r2SCAN+rVV10 run on triclinic LiTaNbO5(OH) in P1 finished: volume = 10.6 Å³ per atom
GGA-PBE run on rhombohedral sodium silanide in R3m finished: volume = 18.5 Å³ per atom
rev-vdW-DF2 run on triclinic P2I2Br2 in P-1 finished: volume = 33.2 Å³ per atom
r²SCAN run on orthorhombic Mn4P2Se in Pmmn finished: volume = 20.1 Å³ per atom